Task: estimate the DFT-PBEsol result for a (100) slab of NiPtCoFe [I-4m2, no. 119] (5.5 Å slab).
Answer: surface energy γ 2.66 J m-2

Task: estimate the r²SCAN+SOC result for a (100) slab of InCu₃ [I4/mmm, no. 139] (5.7 Å slab) (remark: doubtful: it includes the strain energy of another functional's geometry).
Answer: surface energy γ 1.30 J m-2